DFT results

| Compound | Space group | Case | Functional | Remark | Result |
|---|---|---|---|---|---|
| spinel MgCr₂O₄ | - | - | r2SCAN meta-GGA | not the ground state | electron band mass 1.03 m0 |
| α-WC | - | neutral V_W, +0.5% biaxial strain in the (0001) plane, 36-atom supercell | GGA-PBE | - | DOS within ~0.4 eV of EF 0.263 states/eV per atom |
| GaAl3 | P21/m | (100) surface, 13.3 Å film | GGA-PBE | - | DOS within ~0.2 eV of EF 0.416 states/eV per atom |
| 1T-Sc₂CCl₂ | - | two-dimensional (2D) nanosheet, 2-layer | r2SCAN meta-GGA | - | electron affinity (EA) 4.98 eV |
| NbWSe₄ | P-6m2 | P_Se (next to 3 W), on 1 of 16 sublattice sites | rev-vdW-DF2 | - | DOS within ~0.4 eV of EF 0.542 states/eV per atom |
| Zn2HfGeO6 | R3 | - | GGA-PBE | - | formation enthalpy -2.06 eV per atom |
| Sc2O3 | P-3m1 | (0001) surface, 11.1 Å film | r2SCAN meta-GGA | - | electron affinity (EA) 2.94 eV |
| NbW₂SnS₈ | P-6m2 | P_S (site 2 of 4), on 1 of 24 sublattice sites | DFT-LDA | - | DOS within ~0.4 eV of EF 0.267 states/eV per atom |
| MgCdI₃Cl | - | two-dimensional (2D) nanosheet | DFT-LDA | doubtful: it includes the strain energy of another functional's geometry | mixing energy relative to isostructural MgCdCl₄ and MgCdI₄ sheets 12.05 meV per atom |
| GeSiO₄ | Cmmm | N_O (next to 2 Ge and 1 Si), on 1 of 16 sublattice sites | GGA-PBE | - | lattice parameter a 6.146 angstrom; cell length b 6.229 angstrom; lattice parameter c 2.806 angstrom; ⟨dNN⟩ (dopant site, 3-fold coordination) 1.874 angstrom; ΔV_atom/V_atom 0.962 % |
| Ga₃Al₂P₂As₃(11-20) surface | R3m | thickness t = 6.0 Å | GGA-PBE | - | electron affinity (EA) 4.87 eV |
| SrN₂(110) surface | I4/mmm | thickness t = 13.6 Å | GGA-PBE | - | vacuum work function 1.63 eV |
| C40 TaSi2 | P6222 | (0001) surface, 4.4 Å film | GGA-PBEsol | - | DOS within ~0.2 eV of EF 0.595 states/eV per atom |
| Mg₄TeSe₃(11-20) surface | R3m | thickness t = 8.7 Å | SCAN | doubtful: it includes the strain energy of another functional's geometry | specific surface energy 0.46 J/m² |
| tetragonal WSi2 | I4/mmm | (110) surface, 6.8 Å film | GGA-PBEsol | - | ⟨dNN⟩ 2.531 angstrom; extent of the slab's atomic coordinates along the surface normal 4.632 angstrom; minimum distance between any two atoms 2.501 angstrom |
| Sn2Si3CGe4 | Cm | (010) surface, 5.8 Å film | r2SCAN+D3(BJ) | - | vacuum work function 4.60 eV |